[DFT-r2SCAN] monoclinic Ba2Ag7Zn2 (C2/m): formation energy = -0.12 eV/atom
[DFT-r2SCAN] orthorhombic BaAg2SiS4 (I222): hole mass (along a) = 0.40 m_e, hole mass (along b) = 0.47 m_e, hole mass (along c) = 0.66 m_e
[r2SCAN + spin-orbit coupling] rhombohedral CsAlSbH (R3m): valence spin splitting = 0.00 meV, conduction spin splitting = 10 meV
[DFT-r2SCAN] rhombohedral LaPd2Ga (R-3m): elastic constant (C11) = 154 GPa, elastic constant (C12) = 75.9 GPa, elastic constant (C13) = 67.5 GPa, elastic constant (C33) = 110 GPa, elastic constant (C44) = 22.0 GPa, elastic constant (C14) = -2.4 GPa